Simulation summary

Calculations on CF₂C(O)CC(CF₃)O* → CF₃C(O)CC(CF)O* + F* on Rh(100) with rev-vdW-DF2 yield a C-F bond length in the transition state (breaking bond) of 1.91 Å, a magnitude of the TS imaginary frequency with the slab atoms held fixed of 232 cm⁻¹, a net Bader charge of the adsorbate at the transition state of -1.25 e and an E_ZPE(TS) − E_ZPE(IS) of -0.04 eV.